| Compound | Symmetry | System | Theory | Remark | Result |
|---|---|---|---|---|---|
| YSc3In2N6 | P2/m | - | DFT (PBEsol) | doubtful | average high-frequency dielectric constant 10.30; directionally averaged lattice thermal conductivity κL at room temperature 8.735 W/(m K); direction-averaged lattice contribution to the thermal conductivity at room temperature with every element isotopically pure 8.738 W/(m K); directionally averaged long-wavelength refractive index 3.209 |
| GaB2N2As | P3m1 | on the lattice of GaB2N2P | r2SCAN+rVV10 | - | electronic DOS in a window of about ±0.4 eV centered on the Fermi energy 0.110 states/eV per atom |
| Mo3Nb2Ru4 | #164 | - | DFT (PBEsol) | - | elastic modulus C33 362.5 GPa; elastic modulus C44 79.52 GPa; isotropic Poisson ratio (VRH) 0.358; aggregate compressional wave velocity VP 5.785 km/s; aggregate shear-wave velocity VS 2.721 km/s; θD^el 368.7 K |
| Au3Ni | #123 | biaxially strained by -3% in the (001) plane | DFT (PBEsol) | without LO-TO splitting | highest phonon wavenumber at q = 0 (without LO–TO splitting) 225 cm⁻¹ |
| HfZr3 | #25 | - | PET-OMAD-S (machine-learned potential) | - | volume per atom 22.3 Å3/atom |
| FeMn5 | #189 | applied [11-20]–[1-100] shear of +1.12% | r2SCAN meta-GGA | - | nearest-neighbor distance averaged over all atoms 2.424 Å; shortest bond length from Fe to its first coordination sphere 2.420 Å; longest Fe–neighbour distance in the first coordination sphere 2.469 Å |
| CaAg2Te2 | P-3m1 | - | r2SCAN meta-GGA | - | CBM effective mass 0.15 m₀ |
| MoSe2 | #166 | - | rVV10 | - | volume per atom 21.0 Å3/atom |
| AlBiCa2O6 | #146 | - | r2SCAN meta-GGA | - | ρ 5.362 g/cm^3; nearest-neighbor distance averaged over all atoms 2.028 Å; lattice parameter along the a axis 5.389 Å; lattice parameter c 15.23 Å; average distance from the Ca site to the atoms in its nearest-neighbour shell 2.334 Å |
| AlFe3Si2 | #123 | - | HISS | - | calculated band gap 0.00 eV |
| RuPt2 | C2/m | - | PBEsol+DMFT | - | largest screened d-shell local moment in the paramagnetic phase 0.287 μ_B; max. instantaneous d moment 1.613 μ_B; quasiparticle mass enhancement 1.158 |
| AlCZr3 | #221 | cell parameters taken from Ti3AlC | OFR2 | - | electronic DOS in a window of about ±0.2 eV centered on the Fermi energy 0.316 states/eV per atom |